Computed values

[PBE+U] LiAgTa2O6 (R3) (remark: doubtful): harmonic average of the effective mass of holes over crystal directions = 1.876 m₀
[rev-vdW-DF2] Li2SiO3 (Cmc21), -2.4% biaxial strain in the (001) plane: harmonic average of the effective mass of holes over crystal directions = 2.837 m₀, strain-induced change in total energy = 5.885 meV per atom, average in-plane stress (tensile positive) = -4.125 GPa
[DFT (LDA)] Y3LuO6 (R3), +3.6% biaxial strain in the (0001) plane: harmonic average of the effective mass of holes over crystal directions = 1.196 m₀
[DFT-PBEsol] Ga2B3N4As (Imm2) (remark: doubtful): harmonic average of the effective mass of holes over crystal directions = 0.315 m₀
[optB88-vdW] Ga4AlN5 (R-3m) (remark: doubtful): harmonic average of the effective mass of holes over crystal directions = 0.689 m₀
[DFT (LDA)] monoclinic ZrO2 (P21/c) (remark: doubtful): harmonic average of the effective mass of holes over crystal directions = 3.053 m₀
[DFT (LDA)] YGa2BN4 (P3m1): harmonic average of the effective mass of holes over crystal directions = 0.763 m₀
[DFT-PBEsol] Cd5S4Se (Imm2), -1.2% uniaxial strain along [001]: harmonic average of the effective mass of holes over crystal directions = 0.266 m₀, strain-induced change in total energy = 0.351 meV per atom, axial stress under uniaxial loading (tensile positive) = -0.310 GPa
[optB88-vdW] Mg2ZnO3 (I4/mmm), +0.8% biaxial strain in the (001) plane: harmonic average of the effective mass of holes over crystal directions = 0.940 m₀, strain-induced change in total energy = 1.145 meV per atom, average in-plane stress (tensile positive) = 2.341 GPa
[DFT-PBEsol] TaN (I41md), -1% biaxial strain in the (001) plane: harmonic average of the effective mass of holes over crystal directions = 0.172 m₀, strain-induced change in total energy = 5.988 meV per atom, average in-plane stress (tensile positive) = -9.120 GPa
[r2SCAN+D3(BJ)] trigonal Se, -0.75% uniaxial strain along [11-20] (remark: doubtful): harmonic average of the effective mass of holes over crystal directions = 0.385 m₀; vs lab value: unstrained Se (trigonal, P3121): hole mass 1.4 m_e (density-of-states)
[DFT-PBEsol] Li2TaNbO6 (R3), +2% biaxial strain in the (0001) plane, other dimensions held: harmonic average of the effective mass of holes over crystal directions = 2.019 m₀, strain-induced change in total energy = 5.944 meV per atom, average in-plane stress (tensile positive) = 4.868 GPa